La8AgAuAl2 (space group I4/mmm) by hybrid DFT (HSE06) => volume 30.8 Å³ per atom